DFT results

Ti replacing In (site 2 of 3) in monoclinic Ga5 In3 P7 Sb1 [Pm] (1 in 6) was studied in LAK, where its net spin moment of the cell equals 1 μB and its largest spin moment on one atom equals 0.807 μB.
Within r2SCAN, Te replacing As (next to 3 Al and 1 In) in monoclinic Al2 As1 In2 Sb3 [Cm] (1 in 6) (remark: doubtful) is found to have a net spin moment of the cell of 0.333 μB and a largest spin moment on one atom of 0.036 μB.
As replacing S (site 1 of 3) in wurtz-stannite copper zinc silicon sulfide (1 in 16) was studied in r²SCAN+D3(BJ)-ATM, where its net spin moment of the cell equals 0.981 μB and its largest spin moment on one atom equals 0.177 μB.
Cu replacing Si in cubic C2 N4 Si1 [Pn-3m] (1 in 4) was studied in r2SCAN, where its net spin moment of the cell equals 2.992 μB and its largest spin moment on one atom equals 0.748 μB.
Zr replacing Al (site 1 of 2) in monoclinic strontium dialuminate (SrAl4O7) [C2/c] (1 in 8) was studied in r²SCAN+rVV10, where its net spin moment of the cell equals 1 μB.
Re replacing Nb in wolframite-type scandium niobate [P2/c] (1 in 4) was studied in PBEsol, where its net spin moment of the cell equals 2 μB and its largest spin moment on one atom equals 0.939 μB.
N replacing O (site 2 of 6) in monoclinic La1 Nb1 O6 Ti1 [C2] (1 in 24) was studied in PBEsol, where its net spin moment of the cell equals 1 μB and its largest spin moment on one atom equals 0.509 μB.
Within r2SCAN, As replacing Se in orthorhombic Cs2 Li2 Se4 Zr1 [C222] (1 in 16) is found to have a net spin moment of the cell of 1 μB and a largest spin moment on one atom of 0.436 μB.
Within PBEsol, In substituting for Ta in M'-YTaO4 [P2/c] (1 in 4) is found to have a net spin moment of the cell of 2 μB and a largest spin moment on one atom of 0.505 μB.
A neutral vacant Ca site in tetragonal calcium sulphate (CaSO4) [I4_1/a] (24-atom cell) was studied in r2SCAN, where its net spin moment of the cell equals 2 μB and its largest spin moment on one atom equals 0.202 μB.
Within PBEsol, Hf substituting for Sc in NaScP2S6 [Fdd2] (1 in 4) is found to have a net spin moment of the cell of 1 μB and a largest spin moment on one atom of 0.280 μB.
Mn replacing Al in magnesium aluminum oxide spinel [Fd-3m] (1 in 16) was studied in PBEsol, where its net spin moment of the cell equals 4 μB and its largest spin moment on one atom equals 3.602 μB.
Within HSE06, La replacing Ba (site 1 of 2) in trigonal Ba3 O9 Ru2 Sc1 [P-3m1] (1 in 6) is found to have a net spin moment of the cell of 1 μB and a largest spin moment on one atom of 1.929 μB.
Within rMGGAC, Bi replacing Se (site 2 of 3) in tetragonal Pb2 S1 Se3 Sn2 [P4mm] (1 in 12) (remark: doubtful) is found to have a net spin moment of the cell of 0.407 μB and a largest spin moment on one atom of 0.087 μB.
Rb replacing Ba (site 2 of 2) in orthorhombic BTO (BaTiO3) [C222_1] (1 in 6) was studied in AM05, where its net spin moment of the cell equals 0.999 μB and its largest spin moment on one atom equals 0.401 μB.
Within optPBE-vdW, Cd substituting for Cu in CuHgF5 [C2/m] (1 in 4) is found to have a net spin moment of the cell of 1.041 μB and a largest spin moment on one atom of 0.445 μB.